First-principles data

Q: What does HSE06@PBE give for Ca<sub>3</sub>In<sub>2</sub>As<sub>4</sub> (Pnnm, No. 58)?
A: The calculated band gap is 0.82 eV.

Q: What does LDA give for a sheet of Sn<sub>2</sub>GeSSe<sub>5</sub> (Cm, No. 8) (3 layers thick)?
A: The calculated band gap is 0.30 eV.